Simulation summary

According to r2SCAN, tetragonal AlBN2 (space group I-42d) has an E_f of -1.23 eV per atom.

According to HSE06, monoclinic ScGaO3 (space group C2/m) has a calculated band gap Eg of 5.33 eV.

At the r2SCAN level, orthorhombic BaSrGe (space group Pnma) shows a net spin moment of 0.00 μB/atom.

According to r2SCAN+rVV10, a (114) slab of tetragonal KGaSe2 (space group I-4m2) has a surface energy per unit area of 0.38 J m⁻².

According to r2SCAN+U, orthorhombic Ba4SrFeRu2O12 (space group Fmm2) has an E_f of -2.31 eV per atom.

According to Meep, on r2SCAN+rVV10 with the gap of HSE06, Sb2O2BrF (space group P-1) has a WGP ER (λ = 193 nm) of 35.4 dB and a TM transmittance of the wire-grid polarizer at 193 nm of 28 %.

As measured, HfO2 (phase not stated) has a smallest direct gap of 5.9 eV. According to HSE06, orthorhombic-I HfO2 (space group Pbca) has a calculated lowest direct bandgap of 6.13 eV.

At the a learned potential, harmonic, on a structure that the potential relaxed and DFT didn't level, Na2N (space group Imm2) shows a minimum optical mode frequency at Γ from a machine-learning force field (MLFF, imaginary modes negative) of -20 1/cm, an ω_max(Γ) (MLIP, no LO-TO splitting) of 1924 1/cm, a lowest phonon frequency at cell-doubling wavevectors from a machine-learning potential (negative if imaginary) of -136 1/cm, a most negative phonon frequency (MLIP, 0 if no imaginary modes) of -136 1/cm and a maximum phonon frequency (machine-learning potential) of 1928 1/cm.